Calculated properties

## 24R-silicon carbide, B_C center
the study of a defect (r2SCAN, along one configuration coordinate) results
defect's Huang-Rhys factor: 3.7
room-temperature width of the acceptor's emission band: 0.43 eV

## ordered CdSn0.5Si0.5P2 (I-4), Na_Cd center
the study of a defect (r2SCAN, along one configuration coordinate) results
defect's Huang-Rhys factor: 11.7
room-temperature width of the acceptor's emission band: 0.33 eV

## In2P4SnZn (I-42m), Si_P center
the study of a defect (r2SCAN, along one configuration coordinate) results
defect's Huang-Rhys factor: 5.5
room-temperature width of the acceptor's emission band: 0.23 eV

## Cl8Mg3Tl2 (C2/m), S_Cl center
the study of a defect (r2SCAN+rVV10, along one configuration coordinate) results
defect's Huang-Rhys factor: 31.6
room-temperature width of the acceptor's emission band: 0.518 eV

## Cd5OS4 (I-4m2), Si_S center
the study of a defect (r2SCAN, along one configuration coordinate) results
defect's Huang-Rhys factor: 47.9

## cesium lanthanum double tungstate (CsLaW2O8) (P4/nnc), Nb_W center
the study of a defect (r2SCAN, along one configuration coordinate) results
defect's Huang-Rhys factor: 17.5
room-temperature width of the acceptor's emission band: 0.589 eV

## O7SeTe2 (Pmn21), Sb_Te center
the study of a defect (r2SCAN+rVV10, along one configuration coordinate) results
defect's Huang-Rhys factor: 17.9
room-temperature width of the acceptor's emission band: 0.682 eV

## monoclinic zirconium oxide (P21/c), N_O center
the study of a defect (r2SCAN, along one configuration coordinate) results
defect's Huang-Rhys factor: 18.0
room-temperature width of the acceptor's emission band: 0.618 eV

## Bi12O20Sn (I23), Pb_Bi center
the study of a defect (r2SCAN, along one configuration coordinate) results
defect's Huang-Rhys factor: 17.6
room-temperature width of the acceptor's emission band: 0.55 eV

## O22Sn5W8 (P63/m), Ta_W center
the study of a defect (r2SCAN, along one configuration coordinate) results
defect's Huang-Rhys factor: 8.0
room-temperature width of the acceptor's emission band: 0.44 eV

## Ba5P2O2 (Ima2), N on O's site
the study of a defect (r2SCAN+rVV10, along one configuration coordinate) results
defect's Huang-Rhys factor: 19.1
room-temperature width of the acceptor's emission band: 0.37 eV

## Ag2CdS2Se2Sn (C2), P_S center
the study of a defect (r2SCAN+rVV10, along one configuration coordinate) results
defect's Huang-Rhys factor: 10.5
room-temperature width of the acceptor's emission band: 0.23 eV

## ClINbS2 (P-1), Zr_Nb center
the study of a defect (r2SCAN+rVV10, along one configuration coordinate) results
defect's Huang-Rhys factor: 9.0
room-temperature width of the acceptor's emission band: 0.30 eV

## Al2CS (I-42d), Be_Al center
the study of a defect (r2SCAN, along one configuration coordinate) results
defect's Huang-Rhys factor: 8.3
room-temperature width of the acceptor's emission band: 0.46 eV

## Ag2C2O6Zn (R-3), N_O center
the study of a defect (r2SCAN+rVV10, along one configuration coordinate) results
defect's Huang-Rhys factor: 8.8
room-temperature width of the acceptor's emission band: 0.561 eV

## rutile SnO2 (P42/mnm), N on O's site
the study of a defect (r2SCAN, along one configuration coordinate) results
defect's Huang-Rhys factor: 16.6
room-temperature width of the acceptor's emission band: 0.584 eV

## NiAs-type magnesium telluride (P63/mmc), Sb_Te center
the study of a defect (r2SCAN+rVV10, along one configuration coordinate) results
defect's Huang-Rhys factor: 15.4
room-temperature width of the acceptor's emission band: 0.35 eV

## N3SO2F (Cc), P on S's site
the study of a defect (r2SCAN+rVV10, along one configuration coordinate) results
defect's Huang-Rhys factor: 6.5
room-temperature width of the acceptor's emission band: 0.526 eV

## AgP15 (P-1), Si_P center
the study of a defect (r2SCAN+rVV10, along one configuration coordinate) results
defect's Huang-Rhys factor: 4.2
room-temperature width of the acceptor's emission band: 0.21 eV

## calcium zinc oxysulfide (CaZnOS) (P63mc), N_O center
the study of a defect (r2SCAN, along one configuration coordinate) results
defect's Huang-Rhys factor: 16.4
room-temperature width of the acceptor's emission band: 0.468 eV

## F9NbSe (R3), As_Se center
the study of a defect (r2SCAN+rVV10, along one configuration coordinate) results
defect's Huang-Rhys factor: 36.4
room-temperature width of the acceptor's emission band: 0.926 eV

## Bi4O4Se3 (Amm2), As_Se center
the study of a defect (r2SCAN, along one configuration coordinate) results
defect's Huang-Rhys factor: 20.8
room-temperature width of the acceptor's emission band: 0.36 eV

## Cu2SSiTe3Zn (Cm), Sb_Te center
the study of a defect (r2SCAN, along one configuration coordinate) results
defect's Huang-Rhys factor: 4.4
room-temperature width of the acceptor's emission band: 0.19 eV

## MgCd3S4 (P-43m), P on S's site
the study of a defect (r2SCAN+rVV10, along one configuration coordinate) results
defect's Huang-Rhys factor: 18.4
room-temperature width of the acceptor's emission band: 0.38 eV